NO<sub>2</sub> on clean Cu(111), intact molecule, surface coverage 1.14 nm^-2 / rev-vdW-DF2 / d<sub>min</sub>(O_ads-Cu_surf): 2.03 Å